Tersoff (force field) gives ordered Si$_{0.75}$Ge$_{0.25}$ in #115 a highest phonon frequency at q = 0 for the cell used in the calculation of 518.0 1/cm and an alloy formation energy referenced to the Fd-3m phases of germanium and silicon of 5.782 meV per atom.

GGA-PBEsol predicts that the (100) face of mercury telluride (HgTe) in #119 (slab thickness = 8.8 Å) has a density of electronic states g(E) within roughly 0.2 eV on either side of the Fermi level of 0.376 states/eV per atom.

GGA-PBEsol gives the (001) face of titanium dioxide (TiO$_{2}$) in #62 (slab thickness = 13.5 Å) a CBM depth below vacuum of 4.01 eV. In experiments on TiO2 (phase not stated), the electron affinity is 4.1 eV (from conduction band minimum versus vacuum).

GGA-PBEsol predicts that the (110) face of tetragonal silicon disulfide in #122 (slab thickness = 8.0 Å) has a computed E$_{g}$ of 2.33 eV.

revPBE gives ordered PbTe$_{0.75}$Se$_{0.25}$ in #221 (remark: doubtful: it includes the strain energy of another functional's geometry) a mixing energy relative to PbSe and PbTe in the Fm-3m structure of 23.22 meV per atom.

r²SCAN+D4 predicts that the (110) face of zinc-blende cadmium oxide (slab thickness = 14.6 Å) has a computed E$_{g}$ of 0.55 eV. In the lab, bulk CdO (Fm-3m) shows an optical gap of 2.3 eV.

GGA-PBEsol gives ordered Al$_{0.5}$Ga$_{0.5}$As in #123 a bulk modulus of 87 GPa.

r²SCAN+D3(BJ) predicts that a sheet of Nb2CS2 in R-3m (1 layer) has a ΔE$_{f}$ of -1.04 eV/atom.